DFT results

We ran rev-vdW-DF2 on the reaction Ni(Me-amd)2(g) + SiH4(g) → Ni(s) + [CH3][N]1[SiH]2[N]([CH3])[C]12[CH3](g) + C2H6(g) + 2 CH2NH(g) (Me-amd: N,N'-dimethylacetamidinate) (remark: this method missed its lab check, putting depositions too far uphill) and found that its electronic reaction energy is 0.46 eV, its reaction free energy with each gas at 1 bar (200 °C) is -1.08 eV, its reaction free energy with each gas at 1 bar (300 °C) is -1.42 eV and its reaction free energy with each gas at 1 bar (400 °C) is -1.74 eV.

We ran rev-vdW-DF2 on Al(N(CH3)2)2(EtCp)(a) → Al(N(CH3)2)(EtCp)(a) + N(CH3)2(a) on aluminum-terminated NiAl(100) (remark: this method puts whole depositions too far uphill; an adsorbate's ring lies on the surface, and has nearly left its metal) and found that its reaction energy (each species adsorbed separately) is -0.20 eV.

When Mg and W co-doped wurtzite AlN (37.5% and 12.5% of cation sites, respectively) (cell relaxed to zero stress, single Al24Mg18W6N48 SQS, all units switched together via the layered hexagonal phase) is calculated with r²SCAN+rVV10 (remark: not checked against measurements; an electronic state is unsure; a structure wasn't relaxed in its final electronic state; a structure has almost no gap, so the k-mesh may be too coarse; sensitive to the k-mesh or electronic state), the switching barrier is 41.9 meV per formula unit and the energy of the reversed state relative to the start, with the dopants left in place is 29.0 meV per formula unit.

When Ag diffusing by the vacancy mechanism in AuAl2 (space group Fm-3m) (Al-site substitutional–vacancy pair, vacancy also on the Al site) is calculated with optB86b-vdW on r²SCAN geometries (remark: not checked against measurements), the solute-vacancy binding energy (positive if they attract) is 0.09 eV.

We ran r²SCAN+rVV10 with HSE06 band edges on interstitial Mn in 3R-MoS2 (remark: a lower state may be missing; a charge may not be stable; a further charge may be stable) and found that its lowest stable charge is -1 e.

When a surface Hf atom (bonded to 3 O and 4 F, and to O of the adsorbate; 2.1 Å below the adsorbate-free surface's top heavy atom) beside intact adsorbed CoCp(CO)2 on fluorinated monoclinic HfO2(-111) surface (18.3 F/nm²) (surface concentration Γ = 0.76 nm⁻²) is calculated with r²SCAN ΔSCF on r²SCAN+rVV10 geometries (remark: its lab check passed, but had no case like this; the surface is metastable, as it has a lower form; a bond of the surface opens; less sure, as electrons probably drifted into a level that the hole pulls down; less sure for a transition metal in a compound), the core-level Hf 4f7/2 binding-energy shift (relative to the substrate's own line) is 0.63 eV and the final-state (screening) part of the Hf 4f7/2 shift (relative to the substrate's own line) is -0.11 eV.

We ran transition-state theory with Eckart tunneling on ωB97M-V//ωB97X-D3(BJ) on the protonolysis reaction GeH4(g) + HN(CH3)2(g) → GeH3N(CH3)2(g) + H2(g) (remark: this method missed its lab check on rates) and found that its log10 of the rate constant in cm³ molecule⁻¹ s⁻¹ (100 °C, high-pressure limit) is -38.1, its log10 of the rate constant in cm³ molecule⁻¹ s⁻¹ (200 °C, high-pressure limit) is -33.0, its log10 of the rate constant in cm³ molecule⁻¹ s⁻¹ (300 °C, high-pressure limit) is -29.5 and its log10 of the rate constant in cm³ molecule⁻¹ s⁻¹ (400 °C, high-pressure limit) is -27.0.

When the aqueous [Ce(HO2)(O2)(H2O)5]⁺ ion (roughly capped square antiprismatic, singlet, ligand bound by 3 O and 1 OH, protonated at coordinated O; ligand, in any protonation state: peroxide) is calculated with ωB97M-V/SMD//B3LYP-D4 with no outer waters, the lowest Wiberg bond order from Ce to the ligand's O is 0.79, the highest Wiberg bond order from Ce to the ligand's O is 0.97, the Wiberg bond order from Ce to the ligand's OH is 0.29, the lowest Wiberg bond order from Ce to water is 0.30 and the highest Wiberg bond order from Ce to water is 0.33.

We ran TASK on r²SCAN geometries on GaP (F-43m) with Mg on 3.12% of the Ga sites (7.7×10²⁰ cm⁻³) (periodic array of neutral dopants, at the undoped r2SCAN lattice, no spin-orbit coupling) (remark: not checked against measurements) and found that its energy of the conduction valley at L relative to the band edge (undoped host) is 0.232 eV, its change on doping in the energy of the conduction valley at L relative to the band edge is -0.009 eV, its energy of the conduction valley at Γ relative to the band edge (undoped host) is 0.797 eV and its change on doping in the energy of the conduction valley at Γ relative to the band edge is 0.020 eV.

When a substitutional B impurity at the Al site next to a substitutional Si impurity at the Al site in AlN (charge -1, atom: Si with 4 N at 1.68 to 1.80 Å, part of the defect) is calculated with PBEsol ΔSCF on r²SCAN geometries (remark: such values missed their lab check; the frozen core may make Si's shifts 10 to 20% too large), the core-level Si 2p binding-energy shift (relative to Si on Al's site at charge +1) is -1.39 eV.

When a surface Ti atom (bonded to 8 Si, and to S of the adsorbate; 0.1 Å below the adsorbate-free surface's top heavy atom) beside adsorbed atomic S on clean C54 TiSi2(001) surface (surface concentration Γ = 0.64 nm⁻²) is calculated with r²SCAN+rVV10 (remark: the thin slab distorts; the surface is metastable, as it has a lower form), the shortest bond length Ti-Si is 2.51 Å, the longest bond length Ti-Si is 3.05 Å and the bond length Ti-S (to the adsorbate) is 2.73 Å.

We ran DFT-HSE06 on substitutional Ga on the Al site near the interface of Al2O3 on Al0.25Ga0.75N(0001) (a-Al2O3/Al0.25Ga0.75N(0001) Ga-face, interface 1, 4.8 Å into the a-Al2O3, site bonded to 4 O) (remark: one site in one model; this method missed its lab check) and found that its isotropic Ga-69 hyperfine coupling of the atom with the most spin (charge state -1) is 5155.1 MHz.

We ran LAK on r²SCAN geometries on an In atom (bonded to 6 O; 3.91 Å from the defect) at interstitial H (charge +1; as a hydroxyl; nearest metals Ga at 2.3 Å, In at 2.4 Å, Ga at 2.6 Å, In at 3.0 Å and In at 3.4 Å) in amorphous oxide of In and Ga in the atomic ratio 2:1 (remark: such values missed their lab check, which had only other elements; a learned potential made the glass; the sign means little, as η is near 1) and found that its quadrupole coupling C_Q of ¹¹⁵In is 146 MHz.

We ran DFT-HSE06 on a Si atom (bonded to 3 C at 1.97 to 2.01 Å; 3.0 Å from the defect's centre; 0.5 Å into the 4H-SiC from the interface at the Si face (0001) of 4H-SiC) at an O vacancy with added H (charge -1; 1.6 Å into the amorphous SiO2 from the interface at the Si face (0001) of 4H-SiC) in a stack of nitrided SiO2 film on the polar 4H-SiC surfaces (remark: one small model of the interface; a lower structure may be missing) and found that its intrinsic-atomic-orbital (IAO) charge of Si (ground state) is 0.26 e.

When the reaction Zn(hfac)* → Zn* + hfac* on Cu(111) (hfac: hexafluoroacetylacetonate) is calculated with harmonic transition-state theory on RPBE//rev-vdW-DF2 (remark: only an estimate, as no saddle converged), the log10 of the forward rate constant in s⁻¹ (200 °C) is -13.9, the log10 of the forward rate constant in s⁻¹ (300 °C) is -9.2, the log10 of the forward rate constant in s⁻¹ (400 °C) is -6.0 and the log10 of the backward rate constant in s⁻¹ (300 °C, per site at unit coverages) is 4.4.

When Al(N(CH3)2)3 adsorbed on Al-terminated D023-ZrAl3(110) is calculated with rev-vdW-DF2 (remark: this method missed its lab check), the adsorption energy (negative if bound) is -2.89 eV and the formation energy (against Al(s), CH4(g), NH3(g) and H2(g)) is 2.08 eV.

We ran DFT-r2SCAN on a substitutional N impurity at the Se site next to a Se monovacancy in ZnSe (charge +1, Cs symmetry, local vibrational mode: the 2nd highest of 4) (remark: the structure may be metastable in r2SCAN) and found that its share of the mode's kinetic energy (on the defect's N) is 0.92, its share of the mode's kinetic energy (on a Zn 1.97 Å from the defect's N, the higher in share of 2 such) is 0.04, its share of the mode's kinetic energy (on a Zn 1.97 Å from the defect's N, the lower in share of 2 such) is 0.04 and its angle of the motion from a ⟨110⟩ direction (for the defect's N) is 0 degrees.

When a protonolysis intermediate (PtF6 + HCl → PtClF5 + HF, gas phase) (triplet, whose only reacting bonds are the old Pt-F and the new H-F) is calculated with r²SCAN-D4//ωB97X-D3(BJ) (remark: not checked against measurements; strong spin-orbit coupling is left out), the enthalpy at 298 K relative to the separated reactants is -23.2 kJ/mol.

We ran DFT-HSE06 on an Al dangling bond (backed by three N) with Si in place of the Al near the interface of Si3N4 on the polar faces of Al0.25Ga0.75N (0.7 Å into the Al0.25Ga0.75N from interface 1, the metal face, (0001), of Al0.25Ga0.75N against Si3N4) (remark: one site in one model; this method missed its lab check) and found that its isotropic Si-29 hyperfine coupling of the atom with the most spin (charge state +1) is -663.3 MHz.

When Sn–O bond cleavage in Sn(OH)3-OSn(OH)3 (a cluster model of SnO2) by H3PO4 in aqueous solution (2 extra explicit H2O, [etchant] = 1 M, incoming ligand coordinates to the metal first) is calculated with r²SCAN-D4/SMD//B3LYP-D4 (remark: this method missed its lab check; includes the metal's uptake of water; the metal may hold too few waters; forms with a further bridge, which can be much lower, were left out), the Gibbs energy of the reactant complex relative to the separated reactants (25 °C) is -72.3 kJ/mol, the Gibbs energy of the first transition state relative to the separated reactants (Sn-O forms and H transfer, 25 °C) is -59.6 kJ/mol, the Gibbs energy of the first intermediate relative to the separated reactants (with the bond whole and a new group other than water on the metal, 25 °C) is -110.4 kJ/mol, the Gibbs energy of the second intermediate relative to the separated reactants (with the bond whole and a new group other than water on the metal, 25 °C) is -128.2 kJ/mol and the Gibbs energy of the product complex relative to the separated reactants (25 °C) is -80.6 kJ/mol.

When the reaction B-O-H* + SiCl4 → B-O-SiCl3* + HCl (next cycle's ligand exchange; following O-H* + BCl3 → O-BCl2* + HCl and then O-BCl2* + H2O → O-BCl(OH)* + HCl and then O-BCl(OH)* + H2O → O-B(OH)2* + HCl; the grafted B is bonded to one O of the surface) on (101) face of α-cristobalite (SiO2) bearing 4.9 single silanols (≡Si–OH) per square nanometre (slab area 1.63 nm² per cell) is calculated with r²SCAN+rVV10, the length of the new Si-O bond in the product is 1.60 Å.

When a free-standing 1.17 nm thick (110) film of Nb (space group Im-3m) (5 atomic layers, with 6.4 H atoms/nm² adsorbed in an ordered layer on the top face, 300 K, current along [1-1-1]) is calculated with PBEsol on rescaled r²SCAN geometries (remark: not checked against measurements), the ballistic conductance per width (Fermi level shifted by -0.2 eV) is 20.0 G₀/nm, the ballistic conductance per width (Fermi level shifted by -0.1 eV) is 18.9 G₀/nm, the ballistic conductance per width (Fermi level shifted by +0.1 eV) is 16.7 G₀/nm and the ballistic conductance per width (Fermi level shifted by +0.2 eV) is 16.5 G₀/nm.

We ran DD-RSH-CAM on interstitial Ni in MgAl2O4 spinel (space group Fd-3m) and found that its distance from the Ni atom to its nearest neighbour, O (charge +4) is 1.90 Å, its distance from the Ni atom to its nearest neighbour, O (charge +3) is 1.86 Å, its distance from the Ni atom to its nearest neighbour, O (charge +2) is 1.92 Å, its distance from the Ni atom to its nearest neighbour, O (charge +1) is 1.86 Å, its distance from the Ni atom to its nearest neighbour, O (charge 0) is 1.84 Å and its distance from the Ni atom to its nearest neighbour, O (charge -1) is 2.07 Å.

When oxygen vacancy with incorporated hydrogen near the interface between amorphous SiO2 and the amorphous InGaZnO4 beneath it (depth in a-SiO2 = 1.5 Å, relative to interface 2) is calculated with DFT-r2SCAN (remark: one site in one model; shallow levels aren't counted; the passivant doesn't stay bonded at the defect; includes a wider rearrangement of the stack), the stable charge across the gap of amorphous InGaZnO4 is 3 e.